Computed values

According to r2SCAN+D3(BJ), a neutral vacant S site (site 3 of 4) in Nb2 S8 Ta1 W1 (space group Imm2, #44) (24-atom simulation cell) has a mean radial displacement of the defect's first coordination shell (positive outward) of 0.154 Å and a greatest distance moved by any host atom of 0.386 Å. At the DFT (r2SCAN) level, neutral antisite Sb on the P sublattice (site 4 of 5) in B6 P5 Sb1 (space group Cm, #8) (48-atom simulation cell) shows a mean radial displacement of the defect's first coordination shell (positive outward) of 0.197 Å and a greatest distance moved by any host atom of 0.221 Å.